Simulation summary

With rev-vdW-DF2//r2SCAN+rVV10, we obtain for Ga(NEt2)3 adsorbed on α-cristobalite SiO2(101) with 4.9 single silanols per nm² (coverage 0.61 per nm², intact) (remark: the same calculation in r2SCAN+rVV10 missed its lab check; counts from the monomer, though the vapour can be largely dimers; at best metastable, as a reacted form is lower in r2SCAN+rVV10) an E<sub>slab</sub>+ads − E<sub>slab</sub> − E<sub>ads</sub>,free of -1.18 eV. Calculations on SiMeCl3 adsorbed on β-Si3N4(0001) with 6.0 NH2 and 6.0 NH per nm² (coverage 0.67 per nm², intact) with rev-vdW-DF2//r2SCAN+rVV10 (remark: not checked against measurements) yield an E<sub>slab</sub>+ads − E<sub>slab</sub> − E<sub>ads</sub>,free of -0.39 eV. With RPBE-D3//r2SCAN+rVV10, we obtain for SiH3(NEt2) adsorbed on Si(100)-(2×1), with one H on each dimer atom (coverage 0.85 per nm², intact) (remark: not checked against measurements) an E<sub>slab</sub>+ads − E<sub>slab</sub> − E<sub>ads</sub>,free of -0.39 eV. With vdW-DF2, we obtain for HfF<sub>4</sub>/H(1 ML, fcc)/Ru(0001) (coverage 0.99 per nm², intact) (remark: not checked against measurements) an E<sub>slab</sub>+ads − E<sub>slab</sub> − E<sub>ads</sub>,free of -0.31 eV. With r2SCAN+rVV10, we obtain for SiCl<sub>4</sub> on an amorphous HfO<sub>2</sub> film surface with [OH] = 6.7 nm⁻² (coverage 0.84 per nm², intact) (remark: not checked against measurements; one small patch, and a learned potential made the glass; at best metastable, as a reacted form is lower in r2SCAN+rVV10) an E<sub>slab</sub>+ads − E<sub>slab</sub> − E<sub>ads</sub>,free of -1.48 eV. With RPBE-D3//r2SCAN+rVV10, we obtain for SiMe3F adsorbed on fluorinated α-Al2O3(0001), with 15.3 bridging F per nm² (coverage 0.73 per nm², intact) (remark: not checked against measurements) an E<sub>slab</sub>+ads − E<sub>slab</sub> − E<sub>ads</sub>,free of -0.31 eV. With r2SCAN+rVV10//rev-vdW-DF2, we obtain for Al(2,4-pentanedionato)(CH<sub>3</sub>)<sub>2</sub> adsorbed on the (111) face of Mo (acac: acetylacetonate) (remark: the same calculation in rev-vdW-DF2 missed its lab check) a chemisorption or physisorption energy (negative if bound) of -3.60 eV and a ΔE<sub>form</sub> (ref. Al(s), CH<sub>4</sub>(g), H<sub>2</sub>O(g), H<sub>2</sub>(g)) of 1.77 eV. With optB88-vdW//rev-vdW-DF2, we obtain for atomic Br adsorbed on Si-terminated C54-TiSi2(111) (remark: the same calculation in rev-vdW-DF2 missed its lab check) a chemisorption or physisorption energy (negative if bound) of -2.84 eV and a formation energy relative to HBr(g) and H<sub>2</sub>(g) of -1.22 eV.